Simulation summary

When O-site vacancy in an amorphous InGaZnO4 model cooled at 3 K/ps (168-atom cell, configuration 1) is calculated with DD-PBE0 (remark: a learned potential made the glass; not checked against measurements; corrected for the glass's own relaxation), the energy of the conduction band minimum relative to the (+2/0) transition level, between each charge state's most favourable site is 0.15 eV.